V_O–2H complex near the a-SiO2/a-InGaZnO4 interface in model 2, 1.2 Å into the amorphous InGaZnO4 from interface 1 / DFT-HSE06 (remark: one site in one model; the passivant doesn't stay bonded at the defect) / M_tot (spin) for charge state +2: 0.00 μ_B
an O vacancy near the interface of amorphous ZrO2 on amorphous SiO2, 2.7 Å into the amorphous ZrO2 from interface 1, at a site bonded to 3 Zr / DFT-HSE06 (remark: one site in one model) / M_tot (spin) for charge state 0: 0.00 μ_B / minimum Zr–Zr distance across the vacancy (q = 0): 3.46 angstrom
an N vacancy near the interface of SiO2 on Si3N4, 6.2 Å into the amorphous Si3N4 from interface 2, at a site bonded to 3 Si / DFT-HSE06 (remark: one site in one model) / M_tot (spin) for charge state -4: 1 μ_B / minimum Si–Si distance across the vacancy (q = -4): 2.44 angstrom / largest atomic Hirshfeld spin population, on Si, charge state -4: 0.43 μ_B
Ag on In's site in free-standing monolayer InSe / DFT-HSE06 (remark: such sites, shapes and spins missed their lab check) / total spin magnetisation (q = 0): 0.0 μ_B / nearest-neighbor Ag–Se distance in charge state 0: 2.52 angstrom / net Bader charge of Ag in the 0 charge state: 0.27 e / total spin magnetisation (q = -1): 1 μ_B / nearest-neighbor Ag–Se distance in charge state -1: 2.64 angstrom / net Bader charge of Ag in the -1 charge state: 0.13 e